Crystal, Symmetry, Functional, net spin moment [μ_B/atom]
Cu20 Ge19 O30, P2/m, r2SCAN meta-GGA, 0.00